Computed values

When Ga$_{2}$In$_{2}$Se$_{3}$Te$_{3}$ (P2/m) is calculated with r2SCAN+D3(BJ), the bulk modulus is 32 GPa. When HfNbGaC (P$\bar{6}$m2) (using the TiNbGaC cell parameters) is calculated with r²SCAN, the bulk modulus is 246 GPa. We ran EAM (force field) on TiTaCo$_{4}$Ni$_{2}$ (Pmm2) and found that its bulk modulus is 180 GPa. When HfMn2As2 (I4/mmm) (on the lattice of HfMn2P2) is calculated with HSE06, the bulk modulus is 339 GPa. When Mo$_{4}$AlGeC$_{2}$ (P$\bar{6}$m2) (using the Nb$_{4}$AlGeC$_{2}$ cell parameters) is calculated with PET-OMat-S (machine-learned potential), the bulk modulus is 110 GPa. We ran PBEsol on FePd (Pmma) and found that its bulk modulus is 192 GPa. We ran LDA on VFe3 (Pm-3m) and found that its bulk modulus is 303 GPa. We ran HSE06 on IrGe (P6$_{3}$/mmc) and found that its bulk modulus is 213 GPa. We ran PBEsol on TlYbS$_{2}$ (P6$_{3}$/mmc) and found that its bulk modulus is 54 GPa. We ran PBEsol on BaZn2P2 (P-3m1) and found that its bulk modulus is 67 GPa. We ran PBEsol on Zr$_{2}$FeZn$_{3}$ (P6$_{3}$/mmc) and found that its bulk modulus is 125 GPa. When Mo3GaC2 (P63/mmc) (on the lattice of Cr3GaC2) is calculated with r²SCAN, the bulk modulus is 430 GPa.